Calculated properties

compound, symmetry, theory, result
Co2TaY2, "Immm, no. 71", r2SCAN meta-GGA, total magnetic moment per atom 0.00 μ_B/atom
Mg3Sc3Zn2, "R3m, no. 160", r2SCAN meta-GGA, density of states at the Fermi energy 0.65 per eV per atom